DFT results

When monoclinic indium monoselenide is calculated with GW (G0W0 from PBE), the computed Eg (direct) is 1.827 eV. Measurements on InSe (layered) find a smallest direct gap of 1.42 eV (optical). We ran DFT (PBE) on rhombohedral Al2AsSb [No. 160] (+2.4% biaxial strain in (10-10), no Poisson relaxation) and found that its average nearest-neighbour interatomic distance is 2.577 Å, its d_min(Sb–first shell) is 2.663 Å and its maximum first-shell bond length around antimony is 2.747 Å.